We ran r2SCAN+U on SrCeScO4 (Cmc21) and found that its formation energy is -3.63 eV/atom.